Computed values

Formula & Symmetry & Theory & Remark & Result \\
\hline
Li$_{3}$Ta$_{8}$Ir$_{8}$Al$_{3}$Sn$_{3}$Ge$_{2}$ (10-11) & R3m & r²SCAN & may be polar & surface energy σ 1.99 J m⁻² \\
CdZnBeSe$_{3}$ & C222$_{1}$ & r²SCAN+rVV10 & - & ρ 5.29 g/cm³; ΔE vs. competing phases 22 meV atom⁻¹; cohesive energy per atom 3.30 eV atom⁻¹ \\
La$_{3}$Sb$_{2}$Se$_{3}$ (001) & P2$_{1}$/m & r²SCAN & - & r2SCAN-calculated energy of nondissociative adsorption of H$_{2}$ -0.10 eV \\
PdGaGe$_{2}$Ir$_{2}$Te$_{3}$ & P2$_{1}$/c & r²SCAN+rVV10 & - & ΔE$_{f}$ -0.45 eV atom⁻¹ \\
Mg3Ge2Te2 & P-3m1 & r²SCAN+rVV10 & - & shear modulus 22 GPa; elastic modulus 56 GPa \\
TaNb$_{11}$Si$_{11}$B & Cm & r²SCAN & - & ΔE$_{f}$ -0.59 eV atom⁻¹ \\
laitakarite (Bi4Se3) & R-3m & r²SCAN+rVV10 & - & ΔE$_{f}$ -0.31 eV atom⁻¹ \\
LiSb(PO$_{4}$)$_{2}$ & C2/m & HSE06 & - & theoretical minimum direct band gap 4.86 eV \\